Simulation summary

crystal & symmetry & case & theory & result \\
\hline
NiPtAgAl & F-43m, #216 & - & GGA-PBEsol & mean atomic volume 14 Å³/atom \\
ordered LiCl0.75Br0.25 & C2/m, #12 & +2.4% equibiaxial strain in (010), other strain components zero & GGA-PBEsol & computed smallest direct gap 5.166 eV \\